SiO₂ on polar GaN surfaces, N vacancy (charge -1; 1.3 Å into the GaN from the interface at the Ga face (0001) of GaN; nearest its centre are O at 0.3 Å, Ga at 2.0 Å and Ga at 2.0 Å) in a stack by PBEsol on HSE06 geometries (remark: atoms' shifts narrowly missed their lab check; one small model of the interface; atoms move off their sites) -> initial-state O 1s binding energy shift due to the defect, for a single atom 0.3 Å from the defect centre 1.45 eV, defect-induced initial-state Ga 2p binding-energy shift averaged over 2 atoms 2.0 Å from the defect center (lower-valued of 2 site types at that distance) -0.32 eV, initial-state Ga 2p BE shift due to the defect for the atom with the higher of 2 distinct values 2.0 Å from its center -0.20 eV, initial-state Ga 2p binding energy shift due to the defect, for a single atom 2.3 Å from the defect centre -1.68 eV, initial-state O 1s binding energy shift due to the defect, for a single atom 3.0 Å from the defect centre -1.50 eV, initial-state N 1s BE shift due to the defect for the atom with the lower of 2 distinct values 3.1 Å from its center -0.80 eV
W (No. 223), Rhᵢ migration by DFT-r2SCAN (remark: not checked against measurements; activation energies built on it missed their lab check) -> 3D migration barrier 0.44 eV
amorphous SiO₂ film on amorphous InGaZnO₄, Ga atom (bonded to 4 O at 1.81 to 1.90 Å; 4.0 Å from the defect's centre; 3.0 Å into the amorphous InGaZnO4 from the interface) at an O vacancy with added H (charge +3; 3.0 Å into the amorphous InGaZnO4 from the interface) in a stack by DFT-HSE06 (remark: one small model of the interface; includes a wider rearrangement of the stack; an unsure alignment; atoms move off their sites; the passivant doesn't stay bonded at the defect) -> q_IAO(Ga) in the ground state 1.01 e
Ge on Si's site near the interface of HfO2/SiO2 on Si(001), 1.2 Å into the amorphous SiO2 from interface 2, the first interface of SiO2 with HfO2, at a site bonded to 4 O by DFT-HSE06 (remark: one site in one model; includes a wider rearrangement of the stack; this method missed its lab check) -> ε(0/-2) − E_VBM, Si 0.72 eV, trap depth below the Si conduction band, 0/-2 transition 0.41 eV, trap energy E_T − E_V for the 0/-2 transition, with respect to the a-SiO₂ valence band 4.31 eV, E_c − E(0/-2), amorphous SiO₂ 3.16 eV, trap energy E_T − E_V for the 0/-2 transition, with respect to the a-HfO₂ valence band 3.92 eV, E_c − E(0/-2), amorphous HfO₂ 1.64 eV
Ti diffusion along the Σ19 (331)[1-10] symmetric tilt grain boundary in fcc Al by DFT-PBEsol (remark: the same calculation in r2SCAN missed its lab check) -> energy of substitutional Ti relative to the lowest-energy Ti configuration there 0.00 eV, energy of the Ti_Al–V_Al pair relative to the most stable Ti state there 0.48 eV, Ti interstitial(cy) energy relative to the Ti ground-state configuration there 0.35 eV
reaction Hf(CH3O)(MeCp)* → Hf(CH3O)* + (MeCp)* on Si-terminated HfSi(210) (axes b < c < a) by RPBE//rev-vdW-DF2 (remark: DFT didn't follow the whole path) -> E_a from the adsorbed reactant 2.31 eV
amorphous-phase GeS₂, one H2O molecule, at one supercell's bottleneck, with a closest H–S contact of 2.44 Å and its centre 2.58 Å from the nearest atom of the empty host by PBE0-D3(BJ) on r²SCAN+rVV10 geometries (remark: not checked against measurements; a learned potential made the glass; what the saddle joins is unconfirmed; the barrier is only a lower bound for its path; one of the path's saddles is unconfirmed, so the barrier may be too low; a lower path may be missing) -> permeation barrier (highest point on the lowest-barrier path through the glass, relative to the free gas) 0.21 eV, E_TS − E_min for diffusion (TS: highest point of the easiest path through the glass, min: lowest-energy site) 1.62 eV
single chromium adatom at a close-packed step of Cu(100) by transition-state theory on RPBE with r²SCAN+rVV10's prefactor (remark: the same calculation in r2SCAN+rVV10 missed its lab check on barriers) -> edge-diffusion jump rate per path along the base of the step at 25 °C 3.5e+08 s⁻¹, edge-diffusion jump rate per path along the base of the step at 100 °C 2.2e+09 s⁻¹, edge-diffusion jump rate per path along the base of the step at 250 °C 1.7e+10 s⁻¹, edge-diffusion jump rate per path along the base of the step at 400 °C 5.4e+10 s⁻¹
zinc-blende InP (F-43m), B on In's site, neutral by HSE06 (partly with r²SCAN force constants) + T-matrix (remark: not checked against measurements) -> frequency of the lowest phonon-scattering resonance, sharp or broad, determined from scattering phase shifts 3.3 THz
near-interface indium vacancy at the Al₂O₃/In₀.₅Ga₀.₅As(001) interface with cation termination, 0.3 Å into the In0.5Ga0.5As from interface 2, the lower cation-terminated (001) face of In0.5Ga0.5As against Al2O3, at a site bonded to 2 As + 3 O, Fermi level at the VBM of In0.5Ga0.5As, against tetragonal In by HISS (remark: one site in one model; includes a wider rearrangement of the stack; not converged with the cell's size; a hybrid's energy for a metal is a doubtful reference; not checked against measurements) -> formation energy (q = 0) 3.27 eV, formation energy (q = -1) 3.32 eV
GaN, F-Be pair (F_N–Be_Ga), N↑ − N↓ equivalent to 1 μB at q = 0 and 0 μB at q = -1 by DD-r²SCAN + one-dimensional multiphonon theory with HSE06 coupling (remark: one charge is never the lowest (negative U); from an extrapolated curve; other routes probably dominate; such values missed their lab check badly, and real capture can be far faster) -> direct MPE hole capture cross section at 300 K (initial charge -1) 9.1e-23 cm²
amorphous oxide with a metal composition of In:Ga:Zn = 3:2:1, Ga atom (neighbours O at 1.81, 1.88 and 1.92 Å; H at 1.53 Å; nearest metal Zn at 2.75 Å; 1.53 Å from the defect) at an O vacancy with two H 2.1 and 4.1 Å away (charge +2; as one H on metal and a hydroxyl; the missing O was bonded to 1 In and 2 Ga; the metals nearest to the vacant site are Ga at 2.4 Å, In at 2.5 Å, Ga at 2.6 Å, In at 3.2 Å and In at 3.3 Å) by HSE06 on r²SCAN geometries (remark: such values missed their lab check; a learned potential made the glass) -> ⁷¹Ga quadrupolar coupling constant C_Q -34.1 MHz, EFG tensor asymmetry 0.72
gaseous RhCp(NMe3), name: (cyclopentadienyl)(trimethylamine)rhodium by binary-encounter-Bethe (BEB) theory on G0W0 levels//ωB97X-D3(BJ) (remark: not checked against measurements) -> electron-impact ionization rate constant (Maxwellian EEDF, T_e = 2 eV) 3.6e-15 m³/s, electron-impact ionization rate constant (Maxwellian EEDF, T_e = 3 eV) 1.7e-14 m³/s, electron-impact ionization rate constant (Maxwellian EEDF, T_e = 5 eV) 7.1e-14 m³/s, electron-impact ionization rate constant (Maxwellian EEDF, T_e = 10 eV) 2.8e-13 m³/s
reaction MoO2(acac)2(g) + 1/2 CH3OH(g) → Mo(s) + 13/2 CO(g) + 4 CH4(g), acac: acetylacetonate by ωB97M(2) with measured sublimation enthalpies (remark: the same calculation in ωB97M-V missed its lab check) -> heat of reaction at 298 K (ΔH) 3.48 eV
Ni₃Si (No. 221), bound I–vacancy pair, with the vacancy on the Si site,, Si vacancy creation plus I insertion beside 12 Ni, chemical potentials set by I2 gas and pure silicon by DFT-r2SCAN (remark: not checked against measurements) -> solution energy E_sol excluding zero-point energy 4.64 eV, solution energy E_sol including zero-point energy 4.67 eV
monoclinic ZrO2 (P21/c), Mg on Zr's site next to N on O's site, in its lowest form at each charge by DFT-HSE06 (remark: the supercell may bias an open shell's anisotropy; not checked against measurements) -> slope of the defect formation energy versus biaxial strain in the (001) plane (tensile positive) for charge state 0 0 meV/%, formation energy change per unit tensile strain under [100] uniaxial stress, defect charge 0 -34 meV/%